r²SCAN predicts that a single absorbed water molecule in amorphous InGaZnO4 (as H2O or 2 OH) (Fermi level at the conduction band minimum, against water vapour) (remark: a learned potential made the glass; not checked against measurements, and a related check on crystals missed; without dispersion) has a standard deviation over sites beside voids of the formation energy (charge 0, as two hydroxyls) of 0.28 eV and a standard deviation over sites beside voids of the formation energy (charge 0, as a whole molecule) of 0.20 eV.